Calculated properties

Task: estimate the SCAN result for a neutral Al vacancy (next to 6 Al, 2 Rh and 4 W) in W2RhAl5 (space group P4/mmm) (32-atom cell, from the pure elements) (remark: doubtful: it includes the strain energy of another functional's geometry).
Answer: energy of formation 2.35 eV

Task: estimate the DFT-HSE06 result for a neutral vacant Ga site (site 1 of 4) in AlGa$_{4}$In$_{3}$Sb$_{8}$ (space group Cm, no. 8) (48 atoms per supercell, pure elements as reference) (remark: doubtful: it includes the strain energy of another functional's geometry).
Answer: energy of formation 3.04 eV

Task: estimate the DFT-r2SCAN result for a neutral Al antisite on the Ga site (site 4 of 5) in AlGa$_{5}$Sb$_{6}$ (space group Pm, no. 6) (24 atoms per supercell, pure elements as reference).
Answer: energy of formation -0.06 eV

Task: estimate the DFT-HSE06 result for a neutral Ta-on-Ru antisite (next to 8 Ru and 4 Ti) in TiTaRu6 (space group P4/mmm) (32-atom cell, from the pure elements) (remark: doubtful: it includes the strain energy of another functional's geometry).
Answer: energy of formation -1.34 eV

Task: estimate the r2SCAN+D3(BJ)-ATM result for neutral interstitial O in BiLa$_{2}$O$_{5}$ (space group C2, no. 5) (32 atoms per supercell, pure elements as reference) (remark: doubtful: it includes the strain energy of another functional's geometry).
Answer: energy of formation -1.17 eV

Q: What does DFT (LDA) give for a neutral Si antisite on the Ge site (next to 1 Si and 3 Sn) in Ge$_{3}$SiSn$_{4}$ (space group Pm, no. 6) (32 atoms per supercell, pure elements as reference) (remark: doubtful: it includes the strain energy of another functional's geometry)?
A: The energy of formation is 0.16 eV.

Task: estimate the AM05 result for a neutral vacant Ga site (next to 4 Sb) in Ga$_{2}$In$_{3}$P$_{2}$Sb$_{3}$ (space group Cm, no. 8) (30 atoms per supercell, pure elements as reference) (remark: doubtful: it includes the strain energy of another functional's geometry).
Answer: energy of formation 1.72 eV

Task: estimate the DFT-PBEsol result for a neutral vacant Pt site in GaPtV (space group Cmcm, no. 63) (24 atoms per supercell, pure elements as reference).
Answer: energy of formation 1.92 eV